First-principles data

## Al₂Nb₃TiC₂ (space group No. 164), -2% biaxial strain parallel to (0001)
optB88-vdW results
density of states within about 0.4 eV of the Fermi level: 0.352 states/eV per atom